When Be2Ge2PSbAs2 in Pm, #6 (P1 ordering, 50% unlike pairs) is calculated with GGA-PBEsol (remark: doubtful: it relaxed to a cell whose proportions differ from the given one's by over 8%), the average volume per atom is 20.2 A^3/atom.